DFT results

r2SCAN+SOC run on La3AuN3 (P4/mmm, tetragonal) finished: V/N = 18.4 Å³ per atom
optB88-vdW run on Rb2CaMgSb2 (P-4m2, tetragonal) finished: V/N = 37.0 Å³ per atom
SevenNet-0 (machine-learned potential) run on Zr3AlN (Cmcm, orthorhombic), +0.8% equibiaxial strain in (010) finished: V/N = 17.8 Å³ per atom
PET-OMat-S (machine-learned potential) run on Y2Ni6AlTl3 (C2/m), +1% biaxial strain in the (100) plane finished: V/N = 17.5 Å³ per atom
PET-OMat-S (machine-learned potential) run on Sc2MnZrO6 (R3, rhombohedral) finished: V/N = 12.3 Å³ per atom
PBEsol run on InGaAlSb3 (Pm, monoclinic) finished: V/N = 26.6 Å³ per atom
CHGNet 0.3.0 (machine-learned potential) run on ordered Ag2Te0.5S2.5 (I4/m, tetragonal), at 5 GPa finished: V/N = 18.8 Å³ per atom
TM run on RuTi3Al4 (P4/mmm) finished: V/N = 15.2 Å³ per atom
CHGNet 0.3.0 (machine-learned potential) run on Li2BaCd2Ge2 (R-3m, rhombohedral), [1-100] axis strained uniaxially by -2% finished: V/N = 23.6 Å³ per atom
PBEsol run on Ba2ReNiO6 (Fm-3m) finished: V/N = 12.8 Å³ per atom
rev-vdW-DF2 run on LuSI (R-3m, rhombohedral) finished: V/N = 29.7 Å³ per atom
r2SCAN run on Sc6AsP2Sb3 (C2/m) finished: V/N = 22.2 Å³ per atom